We ran r²SCAN+rVV10 on tetragonal Ag2BaGeS4 (100) with a cubic CoAl (111) overlayer (remark: this method failed a lab check: work of separation) and found that its work per unit area to separate the interface into two free surfaces is 2.13 J/m^2.
We ran r²SCAN+rVV10 on tetragonal AgIn5Se8 (001) with a fcc Pt (110) overlayer (remark: this method failed a lab check: work of separation) and found that its work per unit area to separate the interface into two free surfaces is 1.81 J/m^2.
When Fm-3m Ag(100) on P4/nmm LaOBr(001) is calculated with r²SCAN+rVV10 (remark: this method failed a lab check: work of separation), the work per unit area to separate the interface into two free surfaces is 0.387 J/m^2.
When cubic ZnS (110) with a hexagonal Ru (10-11) overlayer is calculated with r²SCAN+rVV10 (remark: this method failed a lab check: work of separation), the work per unit area to separate the interface into two free surfaces is 2.40 J/m^2.
We ran r²SCAN+rVV10 on hexagonal AlN (11-20) with a rhombohedral Sb2Te3 (0001) overlayer and found that its work per unit area to separate the interface into two free surfaces is 0.472 J/m^2, its smallest cross-interface atomic separation is 2.87 Å and its dipole potential step across the interface is -0.484 eV.
We ran r²SCAN+rVV10 on orthorhombic Cs2S3 (110) with a tetragonal La2O2Te (101) overlayer and found that its work per unit area to separate the interface into two free surfaces is 0.494 J/m^2, its smallest cross-interface atomic separation is 2.98 Å and its dipole potential step across the interface is -0.311 eV.
When Chevrel-phase Mo3Te4 (10-11) with a body-centered tetragonal In (110) overlayer is calculated with r²SCAN+rVV10, the work per unit area to separate the interface into two free surfaces is 0.885 J/m^2, the smallest cross-interface atomic separation is 2.94 Å and the contact potential is -0.973 eV.
When rhombohedral RbLuO2 (10-14) with a tetragonal Dy2O2Te (101) overlayer, coincidence cell 3 is calculated with r²SCAN+rVV10, the work per unit area to separate the interface into two free surfaces is 1.06 J/m^2, the smallest cross-interface atomic separation is 2.19 Å and the dipole potential step across the interface is 1.24 eV.
We ran r²SCAN+rVV10 on cubic Nb3Sn (111) with an α-Al (111) overlayer and found that its work per unit area to separate the interface into two free surfaces is 3.39 J/m^2, its smallest cross-interface atomic separation is 2.63 Å and its contact potential is 0.404 eV.
When cubic GaAs (111)B with a rhombohedral Bi2Se3 (0001) overlayer is calculated with r²SCAN+rVV10, the work per unit area to separate the interface into two free surfaces is 0.164 J/m^2, the smallest cross-interface atomic separation is 2.53 Å and the dipole potential step across the interface is -0.352 eV.
We ran r²SCAN+rVV10 on hexagonal perovskite Ba5Ta4O15 (0001) with a trigonal HfTe2 (0001) overlayer (remark: this method failed a lab check: work of separation) and found that its work per unit area to separate the interface into two free surfaces is 0.318 J/m^2.
When I4/mcm W5Si3(100) on Fm-3m PbSe(100) is calculated with r²SCAN+rVV10 (remark: this method failed a lab check: work of separation), the work per unit area to separate the interface into two free surfaces is 1.49 J/m^2.
When cubic InP (110) with a tetragonal CuGaSe2 (101) overlayer is calculated with r²SCAN+rVV10, the work per unit area to separate the interface into two free surfaces is 0.885 J/m^2, the smallest cross-interface atomic separation is 2.16 Å and the dipole potential step across the interface is 0.0848 eV.
We ran r²SCAN+rVV10 on hexagonal MoSe2 (0001) with a rhombohedral NaScO2 (0001) overlayer and found that its work per unit area to separate the interface into two free surfaces is 0.362 J/m^2, its smallest cross-interface atomic separation is 3.10 Å and its dipole potential step across the interface is -1.60 eV.
We ran r²SCAN+rVV10 on trigonal CaZn2P2 (0001) with a tetragonal LaOF (101) overlayer and found that its work per unit area to separate the interface into two free surfaces is 1.18 J/m^2, its smallest cross-interface atomic separation is 2.00 Å and its dipole potential step across the interface is -1.35 eV.
When defect chalcopyrite ZnAl2Te4 (100) with a delafossite CuCrO2 (1-102) overlayer is calculated with r²SCAN+rVV10, the work per unit area to separate the interface into two free surfaces is 0.280 J/m^2, the smallest cross-interface atomic separation is 2.94 Å and the dipole potential step across the interface is 0.242 eV.